{"compound": "missing O atom with 2 F atoms added, near the boundary of amorphous HfO2 on amorphous SiO2", "system": "2.7 Å into the amorphous HfO2 from interface 1", "method": "HISS", "remark": "one site in one model; shallow levels aren't counted; includes a wider rearrangement of the stack", "lowest-formation-energy charge state with the Fermi level at the valence band edge of amorphous HfO2 [e]": 2, "stable charge q with the Fermi energy at the amorphous HfO2 conduction-band edge [e]": 0.00}